Simulation summary

vacant As site close to the coherent, pseudomorphic In0.5Al0.5As/In0.5Ga0.5As(001) interface, depth in In0.5Al0.5As = 2.2 Å relative to interface 1, first-shell neighbours 2×Al, 2×In
functional: hybrid DFT (HSE06)
remark: one site in one model; one charge is only metastable; this method missed its lab check
+1/-1 CTL relative to the In0.5Al0.5As VBM: 0.97 eV
conduction band minimum of In0.5Al0.5As minus the (+1/-1) charge transition level: 0.37 eV
0/-1 CTL relative to the In0.5Ga0.5As VBM: 0.66 eV
conduction band minimum of In0.5Ga0.5As minus the (0/-1) charge transition level: -0.15 eV
0/-1 CTL relative to the In0.5Al0.5As VBM: 0.88 eV
conduction band minimum of In0.5Al0.5As minus the (0/-1) charge transition level: 0.45 eV